Simulation summary

Crystal, System, Theory, Remark, Result
SiGe (F-43m) with Mg on 3.12% of the Si sites (7.3×10²⁰ cm⁻³), "ordered alloy, periodic array of neutral dopants, at the undoped r2SCAN lattice, no spin-orbit coupling", LAK on r2SCAN geometries, not checked against measurements; its carriers are neither clearly free nor bound, E_c(L) − E_CBM in the undoped host 0.451 eV; doping-induced change in the conduction valley offset E_L − E_c 0.019 eV
"Si-doped GaP (F-43m, 3.9×10²⁰ cm⁻³, 1.56% of P sites substituted)", "periodic array of neutral dopants, at the undoped r2SCAN lattice, no spin-orbit coupling", r²SCAN, not checked against measurements, E_c(L) − E_CBM in the undoped host 0.184 eV; doping-induced change in the conduction valley offset E_L − E_c 0.003 eV; height of the zone-center valley above the bottom of the conduction band in the pure host 0.486 eV; change with doping in the energy of the zone-centre valley relative to the conduction band edge 0.014 eV
"Zn-doped GaP (F-43m, 3.9×10²⁰ cm⁻³, 1.56% of Ga sites substituted)", "periodic array of neutral dopants, at the undoped r2SCAN lattice, no spin-orbit coupling", LAK on r2SCAN geometries, not checked against measurements, E_c(L) − E_CBM in the undoped host 0.229 eV; doping-induced change in the conduction valley offset E_L − E_c -0.004 eV; height of the zone-center valley above the bottom of the conduction band in the pure host 0.660 eV; change with doping in the energy of the zone-centre valley relative to the conduction band edge -0.010 eV
"Cd-substituted GaP (F-43m, Ga-site dopant fraction 6.25%, dopant concentration 1.5×10²¹ cm⁻³)", "periodic array of neutral dopants, at the undoped r2SCAN lattice, no spin-orbit coupling", LAK on r2SCAN geometries, not checked against measurements, E_c(L) − E_CBM in the undoped host 0.234 eV; doping-induced change in the conduction valley offset E_L − E_c -0.059 eV; height of the zone-center valley above the bottom of the conduction band in the pure host 0.657 eV; change with doping in the energy of the zone-centre valley relative to the conduction band edge -0.026 eV
"Te-doped GaSb (F-43m, 5.5×10²⁰ cm⁻³, 3.12% of Sb sites substituted)", "periodic array of neutral dopants, at the undoped r2SCAN+rVV10 lattice, no spin-orbit coupling", LAK on r2SCAN geometries, not checked against measurements, "E_c(L) − E_CBM in the undoped host 0.126 eV; doping-induced change in the conduction valley offset E_L − E_c 0.012 eV; Δ-valley energy at 0.81 Γ–X relative to the CBM (undoped) 0.455 eV; doped-minus-undoped energy of the conduction valley at fraction 0.81 along Γ–X, each referenced to its own band edge 0.028 eV"
"O-substituted SiGe (F-43m, Si-site dopant fraction 6.25%, dopant concentration 1.5×10²¹ cm⁻³)", "ordered alloy, periodic array of neutral dopants, at the undoped r2SCAN lattice, site symmetry mm2, no spin-orbit coupling", TASK on r2SCAN geometries, "not checked against measurements; the host is distorted throughout the cell; another form is close in energy, and other methods may prefer it", E_c(L) − E_CBM in the undoped host 0.541 eV
"Te-substituted GaP (F-43m, P-site dopant fraction 6.25%, dopant concentration 1.5×10²¹ cm⁻³)", "periodic array of neutral dopants, at the undoped r2SCAN lattice, no spin-orbit coupling", r²SCAN, not checked against measurements, E_c(L) − E_CBM in the undoped host 0.186 eV; doping-induced change in the conduction valley offset E_L − E_c 0.089 eV; height of the zone-center valley above the bottom of the conduction band in the pure host 0.485 eV; change with doping in the energy of the zone-centre valley relative to the conduction band edge 0.179 eV
AlSb (F-43m) with Se on 6.25% of the Sb sites (1.1×10²¹ cm⁻³), "periodic array of neutral dopants, at the undoped r2SCAN+rVV10 lattice, no spin-orbit coupling", HSE06 on r2SCAN geometries, not checked against measurements; its carriers are neither clearly free nor bound, E_c(L) − E_CBM in the undoped host 0.191 eV; height of the zone-center valley above the bottom of the conduction band in the pure host 0.524 eV
"S-doped SiGe (F-43m, 3.7×10²⁰ cm⁻³, 1.56% of Ge sites substituted)", "ordered alloy, periodic array of neutral dopants, at the undoped r2SCAN lattice, site symmetry -43m, no spin-orbit coupling", HSE06 on r2SCAN geometries, "not checked against measurements; another form is close in energy, and other methods may prefer it; its carriers are neither clearly free nor bound", E_c(L) − E_CBM in the undoped host 0.427 eV
"Zn-doped AlSb (F-43m, 5.4×10²⁰ cm⁻³, 3.12% of Al sites substituted)", "periodic array of neutral dopants, at the undoped r2SCAN+rVV10 lattice, no spin-orbit coupling", LAK on r2SCAN geometries, not checked against measurements, E_c(L) − E_CBM in the undoped host 0.216 eV; doping-induced change in the conduction valley offset E_L − E_c -0.005 eV; height of the zone-center valley above the bottom of the conduction band in the pure host 0.705 eV; change with doping in the energy of the zone-centre valley relative to the conduction band edge -0.014 eV